DFT results

When gaseous AlBr3 (name: aluminium tribromide) is calculated with r2SCAN-D4//ωB97X-D3(BJ) (remark: this method's mean absolute error is over its lab check's limit), the ionisation energy (vertical) is 10.18 eV.
We ran PBE0-D3(BJ)//ωB97X-D3(BJ) on gaseous V(SH)4 (name: tetrakis(sulfanyl)vanadium) (remark: not checked against measurements) and found that its ionisation energy (vertical) is 8.56 eV, its adiabatic ionization potential is 8.26 eV, its VEA is 2.43 eV, its EA_adiab is 2.93 eV and its vertical photodetachment energy of the anion is 3.32 eV.
We ran B2GP-PLYP-D3(BJ)//ωB97X-D3(BJ) on gaseous GaCl3(C2H4) (name: trichloro(ethylene)gallium) (remark: not checked against measurements) and found that its ionisation energy (vertical) is 11.15 eV, its EA_adiab is 2.04 eV and its vertical photodetachment energy of the anion is 3.35 eV.
We ran ωB97M-V//ωB97X-D3(BJ) on gaseous SeMe(CF3) (name: methyl(trifluoromethyl)selenium) and found that its ionisation energy (vertical) is 9.42 eV.
We ran r2SCAN-D4//ωB97X-D3(BJ) on gaseous CF3NF2 (name: pentafluoromethylamine) (remark: this method's mean absolute error is over its lab check's limit) and found that its ionisation energy (vertical) is 12.05 eV.
We ran PBE0-D3(BJ)//ωB97X-D3(BJ) on gaseous GaF3(py) (name: trifluoro(pyridine)gallium) (remark: not checked against measurements) and found that its ionisation energy (vertical) is 11.02 eV, its AIE (cation is a loosely bound fragment complex) is 10.38 eV, its VEA is 0.83 eV, its EA_adiab is 1.33 eV and its vertical photodetachment energy of the anion is 1.68 eV.
When gaseous TiF(NH3) (name: amminefluorotitanium) is calculated with B2GP-PLYP-D3(BJ)//ωB97X-D3(BJ) (remark: not checked against measurements; a ground state's spin is unsure), the ionisation energy (vertical) is 5.80 eV and the adiabatic ionization potential is 5.71 eV.
We ran CCSD(T)//ωB97X-D3(BJ) on gaseous MoF2Cl3 (name: trichlorodifluoromolybdenum) (remark: not checked against measurements; a large triples correction) and found that its ionisation energy (vertical) is 9.66 eV.